Computed values

formula & symmetry & case & theory & formation enthalpy [eV atom⁻¹] \\
\hline
V2Mn3Si2 & Immm & no spin & r2SCAN & -0.14 \\